Compound & Symmetry & Case & Theory & Electron work function [eV] \\
\hline
PdAuSnBi & P3m1 & (11-20) surface, 4.3 Å film & PBEsol & 3.96 \\